Calculated properties

Compound  Space group  System  Method  Remark  Electron effective mass [electron masses]
SrPbHfTiO6  I-4, #82  (100) in-plane biaxial strain of +2%, no out-of-plane cell relaxation  DFT-PBE  doubtful  0.84
Sc3Al2InN6  C2/m, #12  -  DFT-PBEsol  -  0.27
demicheleite-(Cl) (BiSCl)  -  under biaxial strain of -0.5% in the (001) plane  r2SCAN+D3(BJ)  -  0.63
Ti2SiGeO8  Imm2  -  DFT-r2SCAN  -  1.40
ordered InCl0.75Br0.25  P4/mmm, #123  -  optB88-vdW  doubtful  0.19
ordered Sn0.5Si0.5O2  C2, #5  uniaxial strain ε = +1% along [001]  DFT-PBEsol  -  0.64
Cs2CuAlCl6  P-3m1, #164  -  DFT (LDA)  -  0.44
GaAlN2  P3m1  -  AM05  -  0.23